First-principles data

SevenNet-l3i5 (machine-learned potential) predicts that NbSiC2 (P-4m2) has a lowest optical-branch frequency at the BZ center (negative for an imaginary mode) of 206.3 cm^-1.
MACE-MPA-0 (machine-learned potential) gives MnCoNi6 (P4/mmm) (uniaxially strained by +2% along [001], zero transverse strain) an E_strained − E_unstrained of 3.916 meV atom⁻¹ and a uniaxial stress (tension positive) of 5.580 GPa.
PBE gives a 2D sheet of VMoSe4 (in the unit cell of WMoSe4) a WF of 5.44 eV.
WC predicts that GeSb2Te4 (R-3m) (+1% equibiaxial strain in (0001)) (remark: doubtful) has a DOS within ~0.2 eV of EF of 0.368 states/eV per atom.
HSE06@PBE gives InGa3Al2As6 (P3m1) (-0.5% biaxial strain in the (11-20) plane) a calculated E_gap of 1.03 eV.
MACE-MPA-0 (machine-learned potential) gives Fe2CoCu (Pmmm) a Voigt–Reuss–Hill shear modulus of 39.03 GPa, a Young's modulus (Voigt–Reuss–Hill average) of 107.7 GPa, a Poisson's ratio from the Hill-averaged bulk and shear moduli of 0.380, a longitudinal wave velocity of the polycrystalline aggregate of 4.924 km/s, a shear sound speed (polycrystalline) of 2.167 km/s and a Debye temperature from elastic constants of 320.9 K.
PBEsol predicts that La3FeAl2O9 (P4/mmm) (-2% uniaxial deformation along [001]) has a DOS within ~0.4 eV of EF of 0.197 states/eV per atom, a spin polarisation of the electronic states near the Fermi level of -65.22 %, a largest atomic spin magnetic moment of 2.174 μ_B, an E_strained − E_unstrained of 4.475 meV atom⁻¹ and a uniaxial stress (tension positive) of -6.315 GPa.
GW (G0W0@PBE) predicts that KSr2AsI2 (P-6m2) (in the unit cell of RbSr2AsI2) has a calculated smallest valence-to-conduction band gap at the same k-point of 1.673 eV.
PBEsol gives GaAl2BAs4 (Pmm2) (remark: doubtful) an ε(0) of 13.7.
SevenNet-0 (machine-learned potential) gives ferroelectric LiNbO3 (R3c) (+0.8% uniaxial deformation along [11-20]) a lowest optical-branch frequency at the BZ center (negative for an imaginary mode) of 132.7 cm^-1.
PBE predicts that ordered Mg0.75Cd0.25F2 (Pm-3m) has an ε(0) of 12.9.
r2SCAN predicts that ordered Ga0.75Al0.25N (Pm) ([010], [001] shear strain component = +4.5%) has a me* of 0.22 m_e.